Calculated properties

| crystal | space group | system | method | remark | result |
|---|---|---|---|---|---|
| the reaction Ti(CH3)2* + H* → Ti(CH3)* + CH4* on Si/Ti-terminated C54-TiSi2(131) (axes a < b < c) | - | - | RPBE//rev-vdW-DF2 | the saddle is only one stage's, and another may be higher; DFT didn't follow the whole path | ΔE‡ from the separately adsorbed reactants 1.38 eV |
| HfSiO4 | I4_1/amd, #141 | P–Al defect pair (P_{Si}–Al_{Si}), charge -1, spin 1/2, about C1 symmetry, nucleus: Si with 4 O at 1.62 to 1.63 Å, 5.5 Å from the atom with the most spin | HSE | this charge is never the stable one; the isotropic part lacks core polarization | ²⁹Si principal hyperfine coupling constant (smallest in magnitude) -1.42 MHz; ²⁹Si A-tensor principal component of second-largest magnitude -1.50 MHz; ²⁹Si HF tensor principal value A_ii (largest in magnitude) -2.08 MHz |
| alpha-Al2O3 | R-3c, #167 | La–La defect pair (La_{Al}–La_{Al}), minimum-energy configuration at every charge state | DD-r2SCAN | not checked against measurements | lowest principal value of the force dipole tensor at defect charge q = 0 (positive when it dilates the crystal) 36.9 eV; median of the three elastic dipole tensor eigenvalues for the defect with charge 0 (positive when the crystal tends to expand) 71.8 eV; largest eigenvalue of the defect force-dipole tensor at charge 0 (positive when the defect expands the lattice) 75.6 eV |
| amorphous sp²-bonded BN | - | reaction B-N + HBr → B-Br + H-N of one molecule with one B-N bond, at one 1.44 Å bond picked as typical, with the attacked B bonded to 3 N, and the leaving N to 3 B at angles of 110° and 119° to the bond, at the transition state | r2SCAN+rVV10 | the glass is a bond-switching model; the highest of 3 saddles | net Bader charge of the boron atom under attack 2.26 e; net Bader charge on the departing N -2.15 e; net Bader charge on the reacting molecule's Br -0.35 e; net atomic charge of the transferred H from Bader analysis 0.31 e |
| H2O2-induced Si–C bond oxidation in aqueous medium for a cluster mimicking low-k SiOC:H (Si(OSiH3)(OH)2-CH3) | - | 3 additional explicit water molecules, 1 M etchant, stepwise oxidation | ωB97M-V/C-PCM//B3LYP-D4 | this method missed its lab check; probably too high, as this functional overestimates saddles with a long O-O bond | Δ‡G at 25 °C (greatest increase from the reactants or any preceding local minimum) 172.1 kJ/mol; log₁₀(k_TST/s⁻¹) per bond (25 °C, [etchant] = 1 M) -17.4 |
| 4H-SiC | P63mc | Cl on C's site next to Ti on Si's site, in its lowest form at each charge | r²SCAN | not checked against measurements | lowest eigenvalue of the elastic dipole tensor in charge state +2, with the Fermi level at the VBM (positive for lattice expansion) 5.1 eV; intermediate principal component of the defect elastic dipole in charge state +2, Fermi energy at the valence-band maximum, positive for a defect that expands the host 29.4 eV; elastic dipole tensor, max. principal value (q = +2, E_F at VBM, > 0 for expansion) 31.3 eV |
| clean Rh(111) | - | Br atom (bonded to Si) of intact adsorbed SiBr4, at a coverage of 1.01/nm² | PBEsol ΔSCF on r2SCAN+rVV10 geometries | its lab check passed, but had no case like this; at best metastable, as a reacted form is lower; a charge-transfer final state, so the main line may lie higher | binding energy of the Br 3d5/2 photoemission line (zero at the Fermi level, calibrated using one measured line) 70.12 eV |
| w-GaN(0001) capacitor with NiO2-terminated LaNiO3(001) electrodes under short-circuit boundary conditions | - | 8 cation planes thick, cubic perovskite LaNiO3 strained to fit the film, single domain, at the interface that the polarization points away from | r2SCAN+rVV10 | not checked against measurements; an electrode reconstructed; an interface reacted | areal density of contacts between nitrogen in the film and lanthanum in the electrode 9.1 per nm²; shortest distance from a film nitrogen atom to an electrode lanthanum atom 2.63 angstrom; ⟨d⟩ of N(film)–La(electrode) contacts 2.90 angstrom; areal density of contacts between gallium in the film and nickel in the electrode 4.6 per nm²; shortest distance from a film gallium atom to an electrode nickel atom 2.87 angstrom; ⟨d⟩ of Ga(film)–Ni(electrode) contacts 2.87 angstrom |
| NH3-mediated Ti–O bond hydrolysis in Ti(OH)3–OTi(OH)3 (TiO2 cluster model) in water | - | hydrolysis in 1 M etchant with 3 extra explicit solvent waters | ωB97M-V/SMD//B3LYP-D4 | this method missed its lab check; B3LYP-D4 and ωB97M-V disagree, so the saddle may be misplaced; the metal has fewer neighbors than in many solids, so may react far more easily than its film; the metal may hold too few waters; ωB97M-V's barriers on metals are below measured ones; forms with a further bridge, which can be much lower, were left out | gas-phase electronic energy term in the Gibbs free energy barrier ΔG‡ at 25 °C -2.2 kJ/mol; continuum solvation contribution to ΔG‡ at 25 °C 31.7 kJ/mol; ZPE contribution to ΔG‡ at 25 °C -3.9 kJ/mol; thermal enthalpy correction to ΔG‡ (excluding ZPE) at 25 °C -1.5 kJ/mol; contribution of the entropy of activation to ΔG‡ at 25 °C (−TΔS‡) 4.9 kJ/mol |
| the aqueous cleavage of the Zn-O bond of Zn(OH)(H2O)2-OGa(OH)2(H2O) (a cluster model of an oxide of In, Ga, Zn or Sn, such as IGZO or ITO) by HF with H3O⁺ | - | 3 further explicit waters, etchant at 1 mol/L, its parts already together, a path on which the metal first binds the new group | r2SCAN-D4/SMD//B3LYP-D4 | this method missed its lab check; the metal has fewer neighbors than in many solids, so may react far more easily than its film; the metal may hold too few waters; ωB97M-V's barriers on metals are below measured ones; forms with a further bridge, which can be much lower, were left out | Δ‡G at 25 °C (greatest increase from the reactants or any preceding local minimum) 30.4 kJ/mol; log₁₀(k_TST/s⁻¹) per bond (25 °C, [preassociated etchant] = 1 M) 7.5 |
| interstitial S atom in the subsurface layers of the Al/Ru-terminated RuAl(110) slab | - | S coverage of 1.3 atoms/nm², most favorable site at most 2.15 Å beneath the surface | rev-vdW-DF2 | this method missed its lab check on pure metals; metastable, as a structure with a displaced host atom lies over 1 eV lower | ΔE_abs of S vs. gas-phase H2S − H2 (negative = exothermic) 2.82 eV; ΔE relative to on-surface S 5.07 eV |
| an As dangling bond (backed by two Ga and one As) with added NH2 near the interface of Al2O3 on As-terminated GaAs(001) | - | 1.2 Å into the GaAs from interface 2, the lower As-terminated (001) face of GaAs against Al2O3 | r²SCAN | one site in one model; the site was built around H, so may be tight; a lower structure may be missing; the passivant also bonds to other atoms; not checked against measurements | passivation ΔE referenced to molecular N2 and H2, midgap Fermi level of GaAs, negative if exothermic -0.30 eV; reaction energy for defect + NH3 → passivated defect + 1/2 H2 (negative if exothermic), Fermi level at midgap of GaAs 0.69 eV |